Formula & System & Method & Remark & Free surface segregation energy, bulk CuAl2 interstitial site → TaN fracture surface (negative when surface-bound) [eV] \\
\hline
B interstitial at the Al-terminated θ-CuAl2(001)–N-terminated WC-type TaN(0001) coincidence interphase boundary & one solute per 1.08 nm² of interface, lattice-matched at 3:15 surface cells with a 15° twist, mismatch strain of 0.1% and -3.7% taken up by TaN & r2SCAN & not checked against measurements; an idealized interface, with no sites tried inside the TaN; may depend strongly on the coverage; the conductor would break within itself first; the fracture surfaces are metastable & -2.97 \\